Computed values

monoclinic Pd2Cl5F3 (Cm) by PBEsol → formation energy -0.66 eV/atom
MgCu2Te2 (R-3m) by PBEsol → formation energy -0.32 eV/atom
rhombohedral La2SbTe (R-3m) by PBEsol → formation energy -1.47 eV/atom
hexagonal Ba2CuZnAl2 (P-6m2) by HSE06 (remark: doubtful: it includes the strain energy of another functional's geometry) → formation energy -0.10 eV/atom
orthorhombic CdSiPSb (I212121) by r2SCAN → formation energy -0.08 eV/atom
CdZn4Te4S (I-4) by r²SCAN+rVV10 (remark: doubtful: it includes the strain energy of another functional's geometry) → formation energy -0.59 eV/atom
CoGe2I6 (C2/m) by SCAN+rVV10 (remark: doubtful: it includes the strain energy of another functional's geometry) → formation energy -0.50 eV/atom
cubic AgCu (Pm-3m) by PBEsol+SOC → formation energy 0.11 eV/atom
La3AgAl3Ge2 (P-62m) by r2SCAN → formation energy -0.64 eV/atom
rhombohedral Sc6TeO12 (R-3) by SOGGA → formation energy -3.12 eV/atom
Ta2NbGe6 (C222) by PBEsol → formation energy -0.37 eV/atom
orthorhombic Sc2In3N5 (Imm2) by PBEsol → formation energy -0.67 eV/atom
orthorhombic Zr2InB2 (Cmmm) by r²SCAN-L → formation energy -0.67 eV/atom
monoclinic Ga3AlSb3As (Pm) by r²SCAN+SOC → formation energy -0.28 eV/atom
hexagonal TiNbGe (P-62m) by LDA (remark: doubtful: it includes the strain energy of another functional's geometry) → formation energy -0.61 eV/atom
W2Mo2GeSi7 (P4mm) by LDA → formation energy -0.45 eV/atom